| formula | system | functional | remark | restoring force on the fluorine atom at t = 5.58 fs [eV/Å] | restoring force on the fluorine atom at t = 11.61 fs [eV/Å] | restoring force on the fluorine atom at t = 17.13 fs [eV/Å] | restoring force on the fluorine atom at t = 24.39 fs [eV/Å] | restoring force on the fluorine atom at t = 32.31 fs [eV/Å] | restoring force on the fluorine atom at t = 39.35 fs [eV/Å] |
|---|---|---|---|---|---|---|---|---|---|
| hydroxylated monoclinic HfO2(001), with 7.6 bridging OH per nm², then modified (OH replaced by F: 0.9 per nm²) | recoil ejection of F from the surface, single trajectory, F bonded to 2 Hf atoms of the slab and 0.60 Å lower than the highest atom, given 9.518 eV of kinetic energy along the outward normal, 1.06 nm² supercell, T = 0 K | r2SCAN molecular dynamics | the fragment may still share charge with the slab where its flight was stopped | 2.81 | 2.82 | 2.27 | 1.57 | 1.13 | 0.91 |